Crystal	Symmetry	System	Theory	Remark	Result
MgZnSe2	P-4m2, No. 115	S(Se), an ordered alloy	r²SCAN+rVV10	-	Q_Bader(S), q = 0 -1.32 e
amorphous In-Ga-Zn oxide (In:Ga:Zn = 1:1:2)	-	Zn atom (neighbours O at 1.88, 1.93 and 2.10 Å; H at 1.80 Å; nearest metal In at 2.75 Å; 1.8 Å from the defect) at an O vacancy holding one H (charge 0; as H on metal; the missing O was bonded to 3 In and 1 Zn; nearest metals Zn at 1.9 Å, In at 2.0 Å, In at 2.3 Å, In at 2.6 Å and Zn at 3.7 Å)	r2SCAN	a learned potential made the glass; it may ionize in a larger cell; this form is never the stable one in HSE06	s-channel spin population in the atom's projector augmented-wave sphere 0.008 electrons; p component of the local spin magnetization in the PAW sphere 0.006 electrons; l = 2 spin population in the atom's PAW augmentation sphere 0.014 electrons
the gas-phase dissociation Al(OH)(Me-amd)2 → Al(Me-amd)2 + OH	-	Me-amd: N,N'-dimethylacetamidinato	B2GP-PLYP-D3(BJ)//ωB97X-D3(BJ)	not checked against measurements	0 K bond dissociation energy 5.67 eV
uncoated rutile-phase TiO2(110)	-	ordered monolayer of the thiol C11H24OS (R-SH → RS* + H*, R = 11-hydroxyundecyl, H* on a surface anion)	rev-vdW-DF2	this kind of calculation missed its lab check; sensitive to the slab's thickness; at one density or more, not every molecule is bonded to the surface; at one density or more, protons moved, so the layer isn't quite the equation's product	grafting density σ with minimum energy per molecule (σ = 2.61, 3.49 or 5.23) 3.49 molecules/nm²
InGaZnO4	P2/m, No. 10	(Va(Zn) + W(In)) complex, Ga and Zn ordered in rows, charge 0, spin 1/2, on the In site with 6 O at a mean 2.19 Å, about C1 symmetry, nucleus: O with 1 Ga at 1.92 Å, 2 In at 2.16 to 2.19 Å and 1 W at 2.60 Å, 2.6 Å from the atom with the most spin	r²SCAN on HSE06 geometries	sensitive to the k-mesh	oxygen-17 quadrupole coupling constant (QCC) -1.66 MHz; N↑ − N↓ in the atom's Voronoi cell 0.011 electrons
SiO2-covered 4H-SiC(11-20)	-	O atom (bonded to 2 Si at 1.61 Å with an angle of 164°; 2.0 Å from the defect's centre; 4.1 Å into the amorphous SiO2 from the interface) at an O vacancy (charge 0; 4.4 Å into the amorphous SiO2 from the interface) in a stack	PBEsol ΔSCF on HSE06 geometries	atoms' shifts narrowly missed their lab check; one small model of the interface	O 1s core-level shift (CLS) referenced to the same atom in the defect-free cell -0.03 eV; initial-state O 1s binding energy shift relative to the same atom in the defect-free structure 0.13 eV; final-state component of the O 1s CLS vs. the same atom in the defect-free cell -0.16 eV
perovskite SrTiO3:Ba,Hf (4 Ba_Sr + 4 Hf_Ti per 8 f.u.)	-	one quasi-random cell, stress-free, space group Cc	r²SCAN+rVV10	not checked against measurements	average distance from Sr to its bonded neighbors 2.792 Å; shortest Sr–ligand distance 2.595 Å; effective coordination number of Sr 10.9; maximum Sr displacement from the ideal position 0.13 Å; average distance from Ba to its bonded neighbors 2.857 Å; shortest Ba–ligand distance 2.735 Å
amorphous In-Ga-Zn-O (In:Ga:Zn = 1:1:4)	-	Zn atom (bonded to 4 O; 3.55 Å from the defect) at an O vacancy (charge +2; the missing O was bonded to 1 In and 3 Zn; nearest metals Zn at 1.8 Å, Zn at 2.0 Å, Zn at 2.2 Å, In at 2.4 Å and Ga at 3.5 Å)	LAK on r²SCAN geometries	such values missed their lab check; a learned potential made the glass	C_Q(⁶⁷Zn) 17.5 MHz
an NbOI2-type monolayer of NbOFCl (F above, Cl below)	-	relaxed from a polar start	PBEsol	the same calculation in r2SCAN+rVV10 missed its lab check; another form is lower than the polar one	ferroelectric displacement of the metal cations along the M–O chain axis 0.087 Å
gaseous ZnMe(SiCl3)	-	name: methyl(trichlorosilyl)zinc	G0W0@ωB97X-D3(BJ)//ωB97X-D3(BJ)	not checked against measurements	binding energy of occupied level 8, counted from the highest, with levels of like energy grouped 14.4 eV; binding energy of occupied level 9, counted from the highest, with levels of like energy grouped 17.0 eV; binding energy of occupied level 10, counted from the highest, with levels of like energy grouped 17.5 eV; binding energy of occupied level 11, counted from the highest, with levels of like energy grouped 17.8 eV; binding energy of occupied level 12, counted from the highest, with levels of like energy grouped 22.2 eV; binding energy of occupied level 13, counted from the highest, with levels of like energy grouped 25.1 eV
wurtzite AlN	P63mc	Hf on Al's site next to Si on Al's site, charge -1, spin 1/2, about Cs symmetry, nucleus: Si with 3 N at 1.85 to 1.87 Å and 1 Hf at 2.58 Å, part of the defect, 2.58 Å from the atom with the most spin	PBEsol on HSE06 geometries	-	N↑ − N↓ in the atom's Voronoi cell 0.160 electrons
reaction Hf(CH3O)(MeCp)(CH3)* → Hf(MeCp)(CH3)* + CH3O* on Si-terminated HfSi(210) (axes b < c < a)	-	-	harmonic transition-state theory on RPBE//rev-vdW-DF2	-	log10 of the forward rate constant in s⁻¹ at 200 °C -1.4; log10 of the forward rate constant in s⁻¹ at 300 °C 1.1; log10 of the forward rate constant in s⁻¹ at 400 °C 2.8; 300 °C reverse rate constant per site at unit coverages, log10(k/s⁻¹) 2.0